Simulation summary

H loss from CH3C(CH3)NH* to give CH3C(CH3)N* and H* on the Si-terminated (10-11) facet of hexagonal-phase MoSi2 was studied in harmonic transition-state theory on RPBE//rev-vdW-DF2, where its log10 of the forward rate constant in s⁻¹ (200 °C) equals 6.2, its log10 of the forward rate constant in s⁻¹ (300 °C) equals 7.8, its log10 of the forward rate constant in s⁻¹ (400 °C) equals 8.9, its log10 of the backward rate constant in s⁻¹ (300 °C, per site at unit coverages) equals 2.3 and its log10 of the reaction probability per collision from the gas (300 °C) equals -5.8. Within r2SCAN with semicore states, the 98 O atoms in amorphous In-Ga-Zn-O (In:Ga:Zn = 3:1:1) (defect-free, quenched sample 3) (remark: such values missed their lab check; a learned potential made the glass) is found to have a mean size of the quadrupole coupling C_Q of ¹⁷O (over all) of 3.48 MHz, a mean size of the quadrupole coupling C_Q of ¹⁷O (over the 43 bonded to 3 metals) of 4.54 MHz and a mean size of the quadrupole coupling C_Q of ¹⁷O (over the 53 bonded to 4 metals) of 2.59 MHz. Within rev-vdW-DF2, the elementary step MoO2Br2* → MoO2Br* + Br* on B-covered Mo(110) with 23.2 preadsorbed B atoms per nm² (1.12 nm² cell) (remark: this method missed its lab check on clean surfaces' barriers; it binds differently on the clean surface) is found to have an energy of the transition state less that on the clean surface, both relative to the gas of 4.88 eV. SiHMe3 adsorbed on bare α-Al2O3(0001) (coverage 0.73 per nm², reacted: split into SiC2H7 (on Al and O) and CH3 (on Al), 1 Si-C bond opened) was studied in rev-vdW-DF2//r2SCAN+rVV10 (remark: not checked against measurements; other products may be lower), where its reactive adsorption energy from the gas (negative if exothermic) equals -1.10 eV. Within RPBE//rev-vdW-DF2, Al(EtCp)(CH3)2 adsorbed on Al/Ir-terminated IrAl(110) (remark: the same calculation in rev-vdW-DF2 missed its lab check) is found to have an adsorption energy (negative if bound) of -1.00 eV and a formation energy (against Al(s), CH4(g) and H2(g)) of 8.34 eV. Within scalar-relativistic ωB97M-V, an isolated pair of neutral Mg and Cd atoms (lowest electronic state found, spin-unrestricted) (remark: unlike r2SCAN's) is found to have a net number of unpaired spins (0.45 Å apart) of 0.00, a net number of unpaired spins (0.8 Å apart) of 0.00, a net number of unpaired spins (1.5 Å apart) of 0.00 and a net number of unpaired spins (1.6 Å apart) of 0.00. Within r2SCAN+rVV10, the reaction O-H* + Ru(tmm)(CO)3 → O-Ru(CO)3(tmm·H)* (Ru(tmm)(CO)3 = tricarbonyl(trimethylenemethane)ruthenium) at a full inhibitor layer of pyridine (bound by pyridine + H* → C5H6N*; 1.4 per nm²), less one molecule per cell, on amorphous TiO2 surface with an OH density of 4.1 nm⁻² (1.46 nm² cell) (remark: not checked against measurements; one patch of a glass that a learned potential made) is found to have a transition-state energy (relative to the separated reactants) of 0.21 eV, an activation barrier (from the adsorbed state) of 0.90 eV, a shift of the transition-state energy by the inhibitor (inhibited less uninhibited surface, each at its best site) of -0.08 eV and a reaction energy (from the separated reactants to the adsorbed products) of -0.96 eV. Within r2SCAN, B on Ga's site in zinc-blende GaP in F-43m (neutral) is found to have an on-site force constant of B (in any direction) of 10.9 eV/Å². the aqueous cleavage of the Si-N bond of Si(NHSiH3)2(OH)-NHSiH3 (a cluster model of silicon nitride) by HF with HCl (3 further explicit waters, etchant at 1 mol/L, its parts already together, associative path) was studied in ωB97M-V/C-PCM//B3LYP-D4 (remark: this method missed its lab check), where its Gibbs energy of the reactant complex relative to the separated reactants (25 °C) equals -7.8 kJ/mol, its Gibbs energy of the first transition state relative to the separated reactants (Si-F forms and 2 H transfers, 25 °C) equals 36.2 kJ/mol, its Gibbs energy of the first intermediate relative to the separated reactants (adduct, 25 °C) equals -13.2 kJ/mol, its Gibbs energy of the second intermediate relative to the separated reactants (adduct, 25 °C) equals -45.8 kJ/mol, its Gibbs energy of the third transition state relative to the separated reactants (Si-N breaks, 25 °C) equals -33.4 kJ/mol and its Gibbs energy of the product complex relative to the separated reactants (25 °C) equals -72.0 kJ/mol. a free-standing (010) film of 6 cation layers cut from monoclinic (P21/c) Hf0.5Zr0.5O2 (Hf and Zr in alternate planes, with 1 × (O added as a peroxide) on each face per 27 Å² cell) was studied in LDA on r2SCAN+rVV10 geometries (remark: not checked against measurements), where its surface energy (mean of both faces, relative to the crystal and free O2 at 0 K) equals 1.34 J/m², its energy relative to the bulk monoclinic (P21/c) phase and free O2 at 0 K equals 369.9 meV per cation, its energy change from the bare film (per O added as a peroxide, taking up O2, negative if favorable) equals -0.512 eV and its magnitude of the difference between its faces' vacuum levels equals 0.01 eV. the O–F pair (neutral atoms, isolated) (lowest electronic state found, relative to the separate atoms) was studied in scalar-relativistic r2SCAN (remark: not checked against measurements), where its interaction energy (0.8 Å apart) equals 22.90 eV, its interaction energy (0.9 Å apart) equals 9.794 eV, its interaction energy (1 Å apart) equals 3.010 eV, its interaction energy (1.1 Å apart) equals -0.380 eV and its interaction energy (1.2 Å apart) equals -1.937 eV. non-defect O atom near the interface of a-InGaZn4O7 with an a-Al2O3 overlayer (1.0 Å into the amorphous InGaZn4O7 from interface 1, total charge +1, reaction: among the atoms of O-H, a step that breaks Zn-O and O-H and forms In-O and O-H) was studied in HISS (remark: one path at one site in one model; a more direct path may be much lower; not checked against measurements), where its forward barrier equals 0.86 eV and its reverse barrier equals 0.08 eV. Within DD-RSH-CAM, La_Ti in tetragonal barium titanate in No. 99 (remark: the perfect host is probably unstable at 0 K; a further charge may be stable; this method missed its lab check) is found to have a highest stable charge of 0.00 e and a lowest stable charge of -1 e. SiHCl3 on clean TiN(100) (coverage 0.86 per nm², intact) was studied in r2SCAN+rVV10 (remark: this method missed its lab check; at best metastable, as a reacted form is lower in r2SCAN+rVV10), where its adsorption energy (negative if bound) equals -1.97 eV. Within r2SCAN+rVV10, an O atom (in C6H15O3Si; bonded to C and Si, and to Zn of the surface) of reacted Si(OEt)4 (split into C6H15O3Si (on O and Zn) and C2H5O (on Zn)) on bare a-InGaZnO4 (coverage 0.86 per nm²) (remark: one small patch, and a learned potential made the glass; other products may be lower) is found to have a bond length O-C of 1.46 Å, a bond length O-Si of 1.65 Å, a bond length O-Zn (to the surface) of 2.10 Å and a height above the adsorbate-free surface's top heavy atom of -1.4 Å. a vacuum-separated HfO2 (100) slab containing 7 cation planes and constructed from the antipolar orthorhombic structure (space group Pbca) (indexed on a 10.0 × 5.2 × 5.0 Å cell, bare) was studied in r2SCAN+rVV10 (remark: not checked against measurements), where its mean bond length in cation layer 7 (counted from the face with the higher vacuum level) equals 2.056 Å. the gas-phase ion-pair dissociation e⁻ + AlCl3(C2H4) → AlCl2(C2H4)⁺ + Cl⁻ + e⁻ was studied in r2SCAN-D4//ωB97X-D3(BJ) (remark: not checked against measurements), where its thermochemical threshold energy at 0 K equals 8.03 eV. the dissociation of an isolated RhFCl molecule into RhCl and F⁻ upon capture of a free electron was studied in CCSD(T)//ωB97X-D3(BJ) (remark: not checked against measurements), where its thermochemical threshold energy at 0 K equals 0.71 eV. Within DD-r2SCAN, the N_Si–N_i complex in diamond cubic silicon (in its lowest form at each charge) is found to have a relaxation volume (charge 0) of -19.9 Å³, a slope of the formation energy with tensile biaxial strain in the (001) plane (charge 0, minimum over orientations) of -1 meV/%, a slope of the formation energy with tensile biaxial strain in the (001) plane (charge 0, maximum over orientations) of 234 meV/%, a slope of the formation energy with tensile strain under uniaxial stress along [110] (charge 0, minimum over orientations) of -29 meV/% and a slope of the formation energy with tensile strain under uniaxial stress along [110] (charge 0, maximum over orientations) of 136 meV/%. The band of the wag of CH2 bonded to C and Si (mixed with the rock of CH3 bonded to C; one mode per cell) at the reacting site after the step N-H* + Si(nPr)Cl3 → N-Si(nPr)Cl2* + HCl on β-Si3N4(0001) with 6.0 NH2 and 6.0 NH per nm² (1.5 nm² cell) was studied in rev-vdW-DF2 (remark: such values missed their lab check in r2SCAN+rVV10; the product may have lower forms), where its harmonic wavenumber equals 1180 cm-1. the gas-phase DEA channel Si2H5(NiPr2) + e⁻ → SiH2(NiPr2)⁻ + SiH3 (parent molecule: (diisopropylamino)disilane) was studied in r2SCAN-D4//ωB97X-D3(BJ) (remark: not checked against measurements), where its thermochemical threshold energy at 0 K equals 1.92 eV. Within rev-vdW-DF2, the reaction Ni(tmeda)Cl2* → NiCl2* + tmeda* on Si-terminated NiSi2(111) (tmeda: tetramethylethylenediamine) (remark: this method puts whole depositions too far uphill) is found to have a reaction energy (each species adsorbed separately) of -1.04 eV. the gas-phase reaction ZrCl3(NiPr2) → ZrHCl3 + iPrN=CMe2 was studied in ωB97M-V//PBE0-D3(BJ) (remark: not checked against measurements), where its reaction enthalpy at 298 K equals 216.1 kJ/mol, its Gibbs energy of reaction at 298 K and 1 bar equals 157 kJ/mol, its Gibbs energy of reaction at 500 K and 1 bar equals 115 kJ/mol and its Gibbs energy of reaction at 700 K and 1 bar equals 74 kJ/mol. Within RPBE on rescaled rev-vdW-DF2 geometries, one antimony atom incorporated on the silicon sublattice in the outermost plane of the silicon-terminated (011) face of IrSi (axes b < a < c) (remark: the same calculation in rev-vdW-DF2 missed its lab check on pure metals; reference state: a whole plane shifted sideways, so it may depend on the slab's size) is found to have a segregation energy (from the like site 4.5 Å deep, negative if this site is favored) of -1.55 eV.